Calculated properties

With r2SCAN, we obtain for B2H10In2N2O18P4 (space group P-1) a frequency of the most intense IR-active phonon of 1088 1/cm, an absolute infrared intensity of the most intense band of 3508 km/mol, an infrared intensity sum of 31484 km/mol and a largest ωLO among the polar modes of 3623 1/cm. With r2SCAN, we obtain for Li6N4W (space group P42/nmc) a frequency of the most intense IR-active phonon of 748 1/cm, an absolute infrared intensity of the most intense band of 2461 km/mol, an infrared intensity sum of 7866 km/mol and a largest ωLO among the polar modes of 897 1/cm. Calculations on AsBaCrO6 (space group P312) with r2SCAN+U and HSE06 yield a frequency of the most intense IR-active phonon of 441 1/cm, an absolute infrared intensity of the most intense band of 2567 km/mol, an infrared intensity sum of 7938 km/mol and a largest ωLO among the polar modes of 748 1/cm. With r2SCAN, we obtain for MgO5Se2 (space group Pbcn) a frequency of the most intense IR-active phonon of 749 1/cm, an absolute infrared intensity of the most intense band of 782 km/mol, an infrared intensity sum of 5055 km/mol and a largest ωLO among the polar modes of 911 1/cm.